{"compound": "epsilon-FeSi-type NiSi", "method": "optB88-vdW", "density of states N(E) averaged over approximately E_F ± 0.4 eV [states/eV per atom]": 0.354}
{"compound": "LiPd2Sb", "space_group": "Fm-3m", "system": "(110)-oriented surface, 11.3 Å thick film", "method": "PBE", "specific surface energy [J m⁻²]": 0.70}
{"compound": "WMoSe2Te2", "space_group": "Pmn21", "system": "sheet, 2-layer", "method": "r2SCAN+rVV10", "computed energy gap [eV]": 0.00}
{"compound": "PtS2", "space_group": "P-3m1", "system": "sheet, 2 layers", "method": "PBEsol", "remark": "doubtful: it includes the strain energy of another functional's geometry", "cleavage energy E_cl [J m⁻²]": 0.10}
{"compound": "InAlO3", "space_group": "R3m", "method": "PBEsol", "electron effective mass m* [m0]": 0.26}
{"compound": "Ag2InSn", "space_group": "P4/mmm", "system": "Al substituting for Sn, 25% Al", "method": "PBE", "density of states N(E) averaged over approximately E_F ± 0.4 eV [states/eV per atom]": 0.360}
{"compound": "NbMoS4", "space_group": "Cm", "system": "sheet, 1-layer-thick film", "method": "r2SCAN+D3(BJ)", "ΔH_f [eV per atom]": -1.07}
{"compound": "NaLiTaNbO6", "space_group": "C2", "method": "LDA", "remark": "doubtful: it includes the strain energy of another functional's geometry", "ΔH_f [eV per atom]": -2.91}
{"compound": "ordered NiGe0.5Si0.5", "space_group": "P21/m", "method": "MACE-MPA-0 (machine-learned potential)", "remark": "without LO-TO splitting", "ω_max(Γ) [cm^-1]": 355}
{"compound": "MoGaAs", "space_group": "Fmm2", "system": "neutral molybdenum vacancy (VMo), biaxially strained by +0.8% in the (110) plane, cell of 27 atoms", "method": "LDA", "density of states N(E) averaged over approximately E_F ± 0.4 eV [states/eV per atom]": 0.300}
{"compound": "HfZrTi2Nb2N6", "space_group": "C2", "method": "r2SCAN", "density [g/cm3]": 8.182, "nearest-neighbor distance averaged over all atoms [Å]": 2.165, "lattice parameter a [Å]": 5.389, "cell length b [Å]": 9.416, "lattice constant c [Å]": 5.386, "β (conventional cell) [deg]": 109.4}
{"compound": "Mg2CdZnO4", "space_group": "R3m", "system": "(11-20)-oriented surface, 7.8 Å thick film", "method": "PBE", "ionization energy [eV]": 5.81}
{"compound": "ordered W0.5Mo0.5Se2", "space_group": "P-6m2", "system": "neutral molybdenum antisite on the selenium site (MoSe) (next to 3 Mo), 24-atom supercell, referenced to the pure elements", "method": "rev-vdW-DF2", "defect formation energy [eV]": 4.96}
{"compound": "NaMgAs", "space_group": "P4/nmm", "system": "(100)-oriented surface, 10.9 Å thick film", "method": "PBEsol", "nearest-neighbor distance averaged over all atoms [Å]": 2.717, "extent of the slab's atomic coordinates along the surface normal [Å]": 8.738, "shortest interatomic distance d_min [Å]": 2.517}
{"compound": "LiBiO3", "space_group": "R-3c", "system": "(11-20) surface, 10.8 Å film", "method": "PBE", "remark": "doubtful: it includes the strain energy of another functional's geometry", "specific surface energy [J m⁻²]": 1.10}
{"compound": "ordered Ta0.75Nb0.25", "space_group": "Cmmm", "system": "(010)-oriented surface, 4.7 Å thick film", "method": "PBE", "density of states N(E) averaged over approximately E_F ± 0.2 eV [states/eV per atom]": 1.361}
{"compound": "ThCr2Si2-type BaRu2As2", "space_group": "I4/mmm", "method": "PBE", "density of states N(E) averaged over approximately E_F ± 0.2 eV [states/eV per atom]": 0.366}
{"compound": "fluorite-type CoSi2", "space_group": "Fm-3m", "system": "(110) surface, 3.8 Å film", "method": "PBE", "density of states N(E) averaged over approximately E_F ± 0.2 eV [states/eV per atom]": 0.638}
{"compound": "ordered Mg0.8Zn0.2O", "space_group": "I4/m", "method": "PBE", "lattice parameter a [Å]": 6.753, "lattice constant c [Å]": 4.266}
{"compound": "ordered GeS0.4Te0.6", "space_group": "Cm", "system": "(010)-oriented surface, 8.0 Å thick film", "method": "PBEsol", "nearest-neighbor distance averaged over all atoms [Å]": 2.578, "extent of the slab's atomic coordinates along the surface normal [Å]": 6.480, "shortest interatomic distance d_min [Å]": 2.424}
{"compound": "C15 ScNi2", "method": "revTPSS", "density of states N(E) averaged over approximately E_F ± 0.4 eV [states/eV per atom]": 0.780}
{"compound": "ordered Sn0.125Si0.375Ge0.5", "space_group": "P-43m", "method": "PBEsol", "density [g/cm3]": 4.478, "nearest-neighbor distance averaged over all atoms [Å]": 2.441, "lattice parameter a [Å]": 5.677, "average distance between Si and its 4 nearest neighbours [Å]": 2.423, "average distance between Sn and its 4 nearest neighbours [Å]": 2.572}
{"compound": "wurtzite ZnSe", "space_group": "P63mc", "system": "(10-10)-oriented surface, 3.5 Å thick film", "observed": "ZnSe (F-43m): ionisation energy 6.7 eV (approximate value)", "method": "LDA", "ionization energy [eV]": 5.98}
{"compound": "YVO4", "space_group": "I41/amd", "system": "neutral V vacancy, 36-atom cell", "method": "PBE", "net μ_spin per cell [Bohr magnetons]": 1, "max. atomic spin moment m_s [Bohr magnetons]": 0.376}
{"compound": "Li2AgCd", "space_group": "F-43m", "method": "PBE", "remark": "doubtful: it includes the strain energy of another functional's geometry", "ΔH_f [eV per atom]": -0.24}
{"compound": "TaNbO5", "space_group": "Pm", "system": "(001) biaxial strain ε_∥ = +1%, ordered-cell indexing", "method": "PBEsol", "lattice parameter a [Å]": 3.879, "cell length b [Å]": 3.894, "lattice constant c [Å]": 6.751}
{"compound": "ordered ZnS0.5Se0.5", "space_group": "R3m", "system": "(11-20)-oriented surface, 7.9 Å thick film", "method": "PBE", "specific surface energy [J m⁻²]": 0.32}
{"compound": "CdScInO4", "space_group": "R3m", "system": "(11-20)-oriented surface, 3.5 Å thick film", "method": "r2SCAN", "ionization energy [eV]": 6.23}
{"compound": "YOCl", "space_group": "P4/nmm", "system": "(101)-oriented surface, 9.9 Å thick film", "method": "HSE06@PBE", "computed minimum direct band gap [eV]": 5.895}
{"compound": "YTaO4", "space_group": "P21/c", "observed": "YTaO4 (phase not stated): density 7.5 g/cm³ (Nb-activated phosphor)", "method": "PBEsol", "lattice parameter a [Å]": 5.828, "cell length b [Å]": 4.949, "lattice constant c [Å]": 5.757, "density [g/cm3]": 7.122, "nearest-neighbor distance averaged over all atoms [Å]": 2.010, "β (conventional cell) [deg]": 110.3}
{"compound": "CdInAlO4", "space_group": "R3m", "system": "neutral aluminum vacancy (VAl), 28-atom supercell, referenced to the pure elements", "method": "PBE", "defect formation energy [eV]": 11.17}
{"compound": "WMoTe4", "space_group": "Cm", "system": "V substituting for W, 1 in 6", "method": "rVV10", "lattice parameter a [Å]": 14.14, "cell length b [Å]": 3.623, "lattice constant c [Å]": 6.276, "mean distance between the dopant and its 6 nearest neighbours [Å]": 2.724, "volume change per atom [%]": -0.792}